Computed values

| compound | space group | functional | remark | incompressibility [GPa] |
|---|---|---|---|---|
| Ta3NbV4Al4 | Pmm2, orthorhombic | SevenNet-0 (machine-learned potential) | doubtful: it relaxed to a cell whose proportions differ from the given one's by over 8% | 155 |
| PbScO2F | P2_1/m, monoclinic | SevenNet-0 (machine-learned potential) | - | 31 |
| Ge3Si2C | I-4m2, tetragonal | GGA-PBEsol | - | 98 |
| RbKAgAs | P2_1/m, monoclinic | GGA-PBEsol | - | 22 |
| LuCuO2 | P6_3/mmc, hexagonal | optB88-vdW | - | 122 |
| Ba2Zn4Al2SiGe | Amm2, orthorhombic | PET-OMat-S (machine-learned potential) | - | 49 |
| Na5PS | P4/mmm, tetragonal | GGA-PBEsol | - | 29 |
| Sc4PAsBi2 | P2/m | HSE | - | 80 |
| Sn3Pb2Si3 | P3m1, trigonal | GGA-PBEsol | - | 48 |
| In2AuAlSb2P2 | P1 | PET-OMat-S (machine-learned potential) | - | 50 |
| Sb3AlN3P | P3m1, trigonal | MACE-MPA-0 (machine-learned potential) | doubtful: it relaxed to a cell whose proportions differ from the given one's by over 8% | 30 |
| SrPd2SiP | I4mm, tetragonal | GGA-PBEsol | - | 115 |
| MgCdGe2Bi2As2 | C2, monoclinic | PET-OMat-S (machine-learned potential) | - | 38 |
| IrPd3Cu4 | P4/mmm | GGA-PBEsol | - | 204 |
| Al4P2AsSb | I-42m, tetragonal | PET-OMAD-S (machine-learned potential) | - | 69 |
| NbRuAs | F-43m | PET-MAD-S 1.6 (machine-learned potential) | - | 172 |
| Hg2Cd3 | C2/m, monoclinic | MACE-MPA-0 (machine-learned potential) | doubtful: it relaxed to a cell whose proportions differ from the given one's by over 8% | 31 |
| Mg3SeTe2 | I-4m2, tetragonal | GGA-PBEsol | - | 40 |
| Zn2CoSn | P63/mmc | MACE-MPA-0 (machine-learned potential) | - | 108 |
| InGa2PSb2 | Cm | GGA-PBEsol | - | 55 |
| MgSc3O | Pm-3m, cubic | DFT-LDA | - | 99 |
| NbAl7 | P2/m, monoclinic | PET-OMAD-S (machine-learned potential) | - | 99 |
| ScPt2Sn | P6_3/mmc, hexagonal | GGA-PBEsol | - | 161 |
| SnSi3O8 | Pmmm, orthorhombic | PET-OMat-S (machine-learned potential) | - | 233 |
| PtPdSn4 | P4/mmm | PET-OMAD-S (machine-learned potential) | - | 92 |
| Ti2Pd2GeSi | R3m, rhombohedral | SevenNet-l3i5 (machine-learned potential) | - | 138 |
| Sr6SiGeO2 | Imm2, orthorhombic | GGA-PBEsol | - | 50 |
| Al5As2Sb3 | Imm2, orthorhombic | PET-OMat-S (machine-learned potential) | - | 55 |
| CaPdO3 | R-3, rhombohedral | GGA-PBEsol | - | 142 |
| Ni3Al2Bi | P-6m2, hexagonal | HSE | - | 129 |
| GaAl4As5 | I-4m2, tetragonal | GFN1-xTB (tight binding) | - | 65 |
| Au3Co2NiO6 | C2/m | SevenNet-l3i5 (machine-learned potential) | not the ground state | 154 |